Simulation summary

formula, case, method, remark, result
amorphous InGaZnO4 surface at a coverage of 6.9 OH per nm², "surface Ga atom (bonded to 4 O, and to O of the adsorbate; 2.3 Å below the adsorbate-free surface's top heavy atom) beside intact adsorbed iPrOH, surface coverage 0.86 nm⁻²", r2SCAN+rVV10, "one small patch, and a learned potential made the glass; the surface is metastable, as it has a lower form", d_min(Ga–O) 1.86 Å; length of the longest gallium–oxygen bond 1.96 Å; bond length between surface Ga and adsorbate O 2.11 Å
a free-standing (110) film of 8 cation layers cut from monoclinic (P21/c) Hf0.5Zr0.5O2, "Hf and Zr in alternate planes, with 3 × (O replaced by NH) on each face per 38 Å² cell", r2SCAN+rVV10, not checked against measurements, "mean bond length in cation plane 1 from each surface, averaged over both sides 2.092 Å; mean bond length in cation plane 2 from each surface, averaged over both sides 2.165 Å; mean bond length in cation plane 3 from each surface, averaged over both sides 2.139 Å; mean bond length in cation plane 4 from each surface, averaged over both sides 2.133 Å"